Calculated properties

Compound  Symmetry  Method  Shear modulus of elasticity [GPa]  Modulus of elasticity [GPa]
Ti4ZnGa5  #83  DFT (r2SCAN)  79  194